[r²SCAN] YTiAu6 [Pmm2], neutral point defect V_Y, 32-atom cell, chemical potentials of the pure elements: E_f = 3.9 eV